Computed values

ωB97M-V with measured sublimation enthalpies predicts that the reaction Ni(Me-amd)2(g) + 15 O3(g) → Ni(s) + 4 CO2(g) + 4 HCN(g) + 15 O2(g) + 7 H2O(g) (Me-amd: N,N'-dimethylacetamidinate) (remark: this method missed its lab check) has an enthalpy of reaction at 298 K of -57.39 eV.

PBEsol ΔSCF on r²SCAN+rVV10 geometries gives a surface Al atom (bonded to 3 N, and to Cl of the adsorbate; level with the adsorbate-free surface's top heavy atom; one of 2 alike) beside reacted Si2Cl6 (split into Cl4Si2 (on Al and N) and 2 × Cl (on Al)) on clean AlN(10-10) (areal coverage of 1.08 per square nanometer) (remark: its lab check passed, but had no case like this; its calibration, in a metal, may not carry over; other products may be lower) an Al 2p3/2 core ionization energy (relative to the vacuum level of the surface with no adsorbate, calibrated using one experimental peak) of 79.09 eV.